According to r2SCAN, W6Ge [Pmmm] has a mass density of 17.72 g/cm3, an energy above the lowest-energy combination of other phases of 177 meV per atom, a cohesive energy of 7.21 eV/atom and a density of states at the Fermi level of 0.45 per eV per atom. According to r2SCAN, SrZr2NbN5 [Cmcm] has a mass density of 6.08 g/cm3, an energy above the lowest-energy combination of other phases of 30 meV per atom and a cohesive energy of 6.34 eV/atom. According to r2SCAN, Mg3Be4ON4 [R-3m] has a mass density of 3.19 g/cm3, an energy above the lowest-energy combination of other phases of 2 meV per atom and a cohesive energy of 5.03 eV/atom. At the r2SCAN+rVV10 level, YZrIrO6 [Pca21] shows a mass density of 7.13 g/cm3, an energy above the lowest-energy combination of other phases of 49 meV per atom and a cohesive energy of 6.56 eV/atom. At the r2SCAN+rVV10 level, PrZrCl7 [P-1] shows a mass density of 3.20 g/cm3 and an energy above the lowest-energy combination of other phases of 30 meV per atom. According to r2SCAN+rVV10, LaBiZnO4 [Pca21] has a mass density of 7.37 g/cm3, an energy above the lowest-energy combination of other phases of 136 meV per atom and a cohesive energy of 5.02 eV/atom. At the r2SCAN level, Zn2GeN2 [I41/amd] shows a mass density of 5.95 g/cm3, an energy above the lowest-energy combination of other phases of 274 meV per atom, a cohesive energy of 3.27 eV/atom and a density of states at the Fermi level of 0.12 per eV per atom. At the r2SCAN+rVV10 level, Ti5Te6 [C2/c] shows a mass density of 6.26 g/cm3, an energy above the lowest-energy combination of other phases of 24 meV per atom, a cohesive energy of 4.44 eV/atom and a density of states at the Fermi level of 0.35 per eV per atom. According to r2SCAN, MnFe3B8 [Pm] has a mass density of 5.98 g/cm3, an energy above the lowest-energy combination of other phases of 109 meV per atom, a cohesive energy of 5.68 eV/atom and a density of states at the Fermi level of 0.42 per eV per atom. At the r2SCAN level, AlPO3 [R3] shows a mass density of 2.21 g/cm3 and a cohesive energy of 5.59 eV/atom. According to r2SCAN, Y2MgCo5Ni4 [R3m] has a mass density of 7.30 g/cm3, an energy above the lowest-energy combination of other phases of 26 meV per atom, a cohesive energy of 4.54 eV/atom and a density of states at the Fermi level of 0.86 per eV per atom. According to r2SCAN, CrIr2 [I4/mmm] has a mass density of 17.53 g/cm3, a cohesive energy of 6.09 eV/atom and a density of states at the Fermi level of 0.847 per eV per atom. At the r2SCAN level, FeBeSi2 [I-4m2] shows a mass density of 4.38 g/cm3, a cohesive energy of 4.29 eV/atom and a density of states at the Fermi level of 0.216 per eV per atom. According to r2SCAN, Zr3PtB3 [Cmcm] has a mass density of 8.79 g/cm3, an energy above the lowest-energy combination of other phases of 212 meV per atom, a cohesive energy of 6.72 eV/atom and a density of states at the Fermi level of 0.49 per eV per atom. According to r2SCAN+rVV10, CoAu2Te5 [C2/c] has a mass density of 8.70 g/cm3, an energy above the lowest-energy combination of other phases of 24 meV per atom, a cohesive energy of 3.24 eV/atom and a density of states at the Fermi level of 0.26 per eV per atom. According to r2SCAN, LaAu3O6 [P21/c] has a mass density of 9.60 g/cm3 and a cohesive energy of 4.31 eV/atom.